With HSE06, we obtain for Cl on C's site next to Mg on Si's site in 4H-SiC in P63mc (4H polytype, charge 0, spin 1/2, on the hexagonal site of C and the quasi-cubic site of Si, about C1 symmetry, nucleus: C with 4 Si at 1.88 to 1.90 Å, 4.39 Å from the atom with the most spin) an isotropic ¹³C hyperfine coupling constant of 24.1 MHz, a ¹³C anisotropic hyperfine parameter b (A∥ = a + 2b) of 1.53 MHz, a local spin population from Voronoi analysis of 0.016 electrons, an integrated s spin density inside the atomic PAW sphere of 0.003 electrons and a l = 1 component of the spin population in the atom's PAW sphere of 0.008 electrons.
Calculations on the initially bare rutile SnO<sub>2</sub>(110) surface at HBr coverage of 0.8 nm⁻² (1.29 nm² surface cell) with r²SCAN+rVV10 (remark: from a provisional projection; sensitive to the slab's thickness) yield an initial-state average ICOHP of the back bonds to O left unbroken, for surface Sn that gains 1 added Br neighbours of -5.00 eV and a mean ICOHP of the intact Sn–O back bonds after modification, for surface Sn bonded to 1 added Br of -4.34 eV.
Calculations on the gas-phase dissociative ionization e⁻ + Nb(NMe2)2 → Nb(NMe2) + NMe2⁺ (rearranged) + 2 e⁻ with r²SCAN-D4//ωB97X-D3(BJ) (remark: not checked against measurements) yield an E<sub>th</sub> (thermochemical, 0 K) of 9.36 eV.
With r²SCAN on HSE06 geometries, we obtain for the Zn-H pair (Zn<sub>Al</sub>–H<sub>i</sub>) in AlN (charge -1, spin 1/2, about Cs symmetry, nucleus: Al with 4 N at 1.84 to 1.91 Å, 3.9 Å from the atom with the most spin, mean of 2 alike) (remark: this charge is never the stable one; the isotropic part lacks core polarization) a ²⁷Al isotropic hyperfine coupling constant of 41.2 MHz and an axial part b of the aluminum-27 hyperfine interaction (A∥ = A<sub>iso</sub> + 2b) of 3.64 MHz.
Calculations on Zn_5 on the (101) surface of α-cristobalite SiO<sub>2</sub> bearing 4.9 F atoms per nm² (no chemical reaction with the support) with rev-vdW-DF2 (remark: the same calculation in r2SCAN+rVV10 missed its lab check; a larger cell may hold a lower, longer shape; the flat form isn't level) yield an E(heaped or upright) − E(flat-lying) of -0.32 eV.
Calculations on a bilayer of boron phosphide on MoSSe (Se-Mo-S from the bottom) in AbA Ab stacking (sites lettered from the bottom, anions in capitals, strained to a common lattice) with r²SCAN+rVV10 (remark: not checked against measurements) yield a stacking energy relative to AbA Bc of 44.91 meV per unit cell, an interlayer spacing d (between the facing atomic planes) of 3.680 Å and a potential step ΔV (upper minus lower vacuum) of -631.5 mV.
With transition-state theory on rev-vdW-DF2//r²SCAN+rVV10, we obtain for the reaction O-H* + O-SiCl3* → (O)2SiCl2* + HCl (later ligand exchange; following O-H* + SiCl4 → O-SiCl3* + HCl; the grafted Si is bonded to two O of the surface) on (-111) surface of monoclinic HfO<sub>2</sub>, hydroxylated with 2.3 terminal and 2.3 bridging OH per nm² (1.31 nm² supercell) (remark: r2SCAN+rVV10 missed its lab check on barriers; other bonds change too; the forward barrier counts from a state in which a bond has already changed; the products lie above the transition state; the saddle may be that of another motion) a log₁₀ of the barrier-crossing rate constant (s⁻¹) from an intermediate at 100 °C of -0.7, a log₁₀ of the barrier-crossing rate constant (s⁻¹) from an intermediate at 200 °C of 2.4, a log₁₀ of the barrier-crossing rate constant (s⁻¹) from an intermediate at 300 °C of 4.4 and a log₁₀ of the barrier-crossing rate constant (s⁻¹) from an intermediate at 400 °C of 5.8.
With rev-vdW-DF2, we obtain for In in place of one Si atom 3.8 Å below the Co/Si-terminated CoSi2(110) surface a vertical offset of In above the highest atoms of the clean substrate of -3.71 Å, a distance of In from the ideal lattice position of 0.09 Å, a shortest In–Co distance of 2.47 Å, a shortest In–Si distance of 2.72 Å, an AIM atomic charge q_In of 0.48 e and a largest host-lattice atomic displacement u<sub>max</sub> of 0.28 Å.
Calculations on a neutral Sn atom on In's site in clean (110) face of InAs (1.57 nm² surface cell) with rev-vdW-DF2//r²SCAN+rVV10 (remark: r2SCAN+rVV10 missed its lab check; may include the trapping of the dopant's carrier) yield a ΔE<sub>seg</sub> from layer 6 to the surface layer, negative when the atom prefers the surface layer of -0.37 eV, an energy change on moving the atom from the sixth layer to the second layer of 0.01 eV, a segregation energy, 6th atomic layer → 3rd atomic layer (negative = favourable) of -0.03 eV and a ΔE<sub>seg</sub> (L6 → L4), <0 favourable of -0.01 eV.
Calculations on the band of the bend of CH bonded to two C and Co (mixed with the C-C stretch of CH bonded to two C and Co; the 4th highest in wavenumber of 6 such; 2 modes per cell) at the reacting site after the step CoCp(CO)2 → Co(C5H5)(CO)* + CO* on adsorbate-free Ru(0001) (cell area 1.0 nm²) with rev-vdW-DF2 (remark: such values missed their lab check in r2SCAN+rVV10; the product may have lower forms) yield an intensity-weighted centroid of the harmonic frequencies of 987 1/cm.
With r2SCAN, we obtain for an In atom (bonded to 5 O; to 6 O without the defect; 3.63 Å from the defect) at an O vacancy holding one H (charge +1; as H on metal; the missing O was bonded to 3 In; nearest metals In at 2.1 Å, In at 2.2 Å, In at 2.2 Å, In at 3.0 Å and In at 3.5 Å) in amorphous InGaZnO_x (In/Ga/Zn molar ratio 4/1/1) (remark: not checked against measurements; a learned potential made the glass; without the cell's charged background, about 0.2 eV higher per unit of positive charge; with the core hole its sign may differ) an initial-state In 1s core-level shift (CLS) from the mean In binding energy in the defect-free film of 0.36 eV and an initial-state In 1s core-level binding energy shift relative to the same atom in the defect-free structure of 0.04 eV.
Calculations on Fe migration by the vacancy mechanism in RhAl in Pm-3m (on Rh's site, paired with a vacancy of Rh) with r2SCAN yield a Bader charge of Fe in the lowest-energy configuration of -1.40 e, a Fe magnetic moment in the lowest-energy configuration of 0.87 μ_B, a ΔV<sub>rel</sub> (ground state) of -7.1 Å³, a minimum Fe-Al distance in the ground state of 2.52 Å and a minimum Fe-Rh distance in the ground state of 2.98 Å.
With r²SCAN ΔSCF, we obtain for a Ru atom (bonded to 9 Ru at 2.55 to 2.76 Å; in the electrode's outer plane) in a stack of Ru/a-Al<sub>2</sub>O<sub>3</sub>/Ru junction with (0001)-oriented electrodes (remark: atoms' shifts narrowly missed their lab check; one small model of the interface; the stack has a lower, rebuilt form) an E<sub>B</sub>^F(Ru 3d, solid) − E<sub>B</sub>^V(Ru 3d, RuO<sub>4</sub> gas) of -15.56 eV and an E<sub>B</sub>(Ru 3d) − mean E<sub>B</sub>(Ru 3d, electrode interior) of -0.43 eV.
With RPBE, we obtain for diffusion of the Ru vacancy along the coincidence interface of RuAl(110) with Ti-terminated TiN(111) (matched at 13:21 surface cells, rotated by 11.3°, TiN strained by 1.7% and -1.2%) (remark: the same calculation in r2SCAN missed its lab check; an idealized interface) an activation energy for migration along [001] of 2.25 eV, an activation energy for migration along [1-10] of 2.17 eV, a minimum migration barrier over directions, relative to the bulk value of 0.21 eV and a migration barrier in the easiest direction minus the bulk's, plus the segregation energy of -0.11 eV.
With HISS, we obtain for the Al-H pair (Al<sub>Ga</sub>–H<sub>i</sub>) in GaN (total magnetic moment 1 μB for q = 0 and 0 μB for q = -1) (remark: one charge is never the lowest (negative U); the pair isn't bound at some charges; such values missed their lab check) a spectral width of the emission at T = 0 K (h⁺ capture, initial q = -1) of 0.51 eV.
With transition-state theory on RPBE with PBEsol's prefactor, we obtain for an adsorbed Bi monomer at a type-B step (triangular microfacet) on Pt(111) (remark: the same calculation in r2SCAN+rVV10 missed its lab check on barriers; the program warned about an electronic state) a Γ<sub>hop</sub> per path for step descent at 25 °C of 1900 s⁻¹, a Γ<sub>hop</sub> per path for step descent at 100 °C of 110000 s⁻¹, a Γ<sub>hop</sub> per path for step descent at 250 °C of 1.3e+07 s⁻¹ and a Γ<sub>hop</sub> per path for step descent at 400 °C of 1.7e+08 s⁻¹.
With HSE06 on r²SCAN geometries, we obtain for an In atom (neighbours O at 2.10, 2.19, 2.20, 2.26 and 2.30 Å; H at 1.80 Å; nearest metal Ga at 3.03 Å; 1.8 Å from the defect) at an O vacancy with one H 2.3 Å away (charge -1; as H on metal; the missing O was bonded to 1 In and 3 Ga; the metals nearest to the vacant site are Ga at 1.6 Å, Ga at 1.7 Å, Ga at 2.3 Å, In at 2.7 Å and Ga at 3.3 Å) in amorphous InGaO_x (In/Ga = 1/2) (remark: such values missed their lab check, which had only other elements; a learned potential made the glass; metals trap two of the electrons, and in HSE06 such forms are almost never as stable as charge +1) a ¹¹⁵In NQCC (C_Q) of -259 MHz and a quadrupolar asymmetry of 0.77.
Calculations on Ta on the In site in ordered In<sub>0.25</sub>Al<sub>0.75</sub>P in P-43m, No. 215 (chemically ordered alloy) with r²SCAN with HSE06 band edges (remark: spin-orbit coupling matters here, and is left out; less sure for a partly filled d or f shell; the host's gap may be too narrow) yield a (+1/+2) double donor level above the valence band of 0.75 eV, a (+1/+2) double donor level below the conduction band of 1.65 eV, a (0/+1) donor level above the valence band of 1.30 eV and a (0/+1) donor level below the conduction band of 1.10 eV.
Calculations on a surface C atom (bonded to H and 3 C; 0.1 Å above the adsorbate-free surface's top heavy atom) beside reacted acetic acid (split into C2H3O2 (on C) and H (on C)) on bare diamond(100), with symmetric dimers (2×1) (coverage 0.99 per nm²) with r²SCAN+rVV10 (remark: other products may be lower) yield a d(C–H) of 1.09 Å, a shortest C-C bond distance of 1.51 Å and a C-C bond length (max) of 1.60 Å.
With HSE06, we obtain for vanadium hopping between interstitial positions in hafnon (HfSiO<sub>4</sub>) (path: the lowest for long-range travel along one line, charge +2) (remark: the supercell may bias an open shell's anisotropy; not checked against measurements) a dE_m/dε for in-plane biaxial strain, (001) plane (ε > 0 in tension) of -129 meV/%, a minimum strain derivative of the migration barrier over orientations, uniaxial stress along [100] (tensile strain positive) of -66 meV/% and a largest (most positive) strain coefficient of the migration energy among orientations, under uniaxial tension along [100] of -57 meV/%.
With rev-vdW-DF2, we obtain for the reaction Si3H8* + Cl* → SiH3SiH2SiH2* + HCl* on Si-terminated IrSi(011) (axes b < a < c) precovered with 7.6 Cl per nm² (surface cell area 1.57 nm²) (remark: this method missed its lab check on clean surfaces' barriers; the layer rearranges into a higher form than its reference, and a lower one may exist) a barrier height from the separately adsorbed reactants of 1.42 eV.
With PBE0-D3(BJ)//ωB97X-D3(BJ), we obtain for the reactant complex of the gas-phase oxidative addition Ir(EtCp) + HBr → IrH(EtCp)Br (on the triplet surface) (remark: not checked against measurements; strong spin-orbit coupling is left out) a relative enthalpy at 298 K (vs. separated reactants) of -101.3 kJ mol⁻¹.
With r²SCAN+rVV10, we obtain for the reaction Ti(HCOO)2* + F* + HCOOH(g) → Ti(HCOO)3* + HF(g) at a top Ti atom (originally bonded to 4 O and 2 F) on fluorinated anatase TiO<sub>2</sub>(101), with 10.3 F per nm² (1.16 nm² surface cell) (remark: not checked against measurements) a ligand uptake energy (negative = exothermic) of 0.43 eV.
Calculations on Ca diffusing by the vacancy mechanism in TiC in Fm-3m, No. 225 (at a Ti lattice site with a paired Ti vacancy, rich limits bounded by the pure elements or by spontaneously forming vacancies, no competing compounds included) with PBEsol on r²SCAN geometries (remark: the same calculation in r2SCAN missed its lab check; an upper bound; a lower path may be missing; diffusion in real samples may be far faster) yield an activation energy for diffusion including vacancy formation in the titanium-rich limit of 7.42 eV and an activation energy for diffusion including vacancy formation in the carbon-rich limit of 6.75 eV.